MnZn3SeTe3 (Amm2), 2 GPa by DFT-PBEsol → maximum site-projected spin moment 4.087 μB
Ruddlesden-Popper Sr3Mo2O7 by DFT-r2SCAN → density of states N(E) averaged over approximately EF ± 0.4 eV 0.356 states/eV per atom